First-principles data

Compound; Case; Theory; Magnetic moment within the fragment of 1 Ru and 1 Cl's atomic spheres (at 15.64 fs) [μB]; Magnetic moment within the fragment of 1 Ru and 1 Cl's atomic spheres (at 32.31 fs) [μB]; Magnetic moment within the fragment of 1 Ru and 1 Cl's atomic spheres (at 50.37 fs) [μB]; Magnetic moment within the fragment of 1 Ru and 1 Cl's atomic spheres (at 71.49 fs) [μB]; Magnetic moment within the fragment of 1 Ru and 1 Cl's atomic spheres (at 94.24 fs) [μB]; Magnetic moment within the fragment of 1 Ru and 1 Cl's atomic spheres (at 124.44 fs) [μB]
(0001) surface of ruthenium, initially bare, with 1.3 chlorine atoms added per square nanometer; recoil ejection of RuCl from the surface, kick along the outward normal to the group fragment of 1 Ru and 1 Cl as a whole with ligands that it shared with its neighbours, which has 9 Ru-Ru and 2 Cl-Ru bonds to the surface and whose Ru lies 1.95 Å below the highest atom, 0.76 nm² cell at 0 K, one trajectory after a recoil of 8.844 eV; r²SCAN molecular dynamics; 0.00; 2.07; 2.56; 2.91; 3.18; 3.31